Na3Pt7B2 (sodium platinum boride) (R-3m) was studied in DFT (r2SCAN), where its magnetic moment equals 0.00 μ_B/atom.
Na3(SeO3)F (R3m) was studied in DFT (r2SCAN), where its magnetic moment equals 0.00 μ_B/atom.
Na2GeS3 (Cmc2_1) was studied in DFT (r2SCAN), where its magnetic moment equals 0.00 μ_B/atom.
Within r2SCAN+rVV10, LiBa2Bi2Sb (lithium barium bismuth antimonide) (I4mm) is found to have a magnetic moment of 0.00 μ_B/atom.